| Formula | Space group | Functional | Volume [Å3/atom] |
|---|---|---|---|
| In4Te2SeS | Cm | PBE+D3(BJ) | 31 |
| In2SeS | P-3m1 | SevenNet-0+D3(BJ) (machine-learned potential) | 28 |